First-principles data

Calculations on BaAu₂ZnAl in I4̄m2 with r²SCAN yield a bulk resistivity times mean free path along the axis where the product is largest of 32.6 ×10⁻¹⁶ Ω m².